Calculated properties

We ran GGA-PBE on Co3Pt3C [Fd-3m, no. 227] and found that its cell volume per atom is 12 Å3/atom.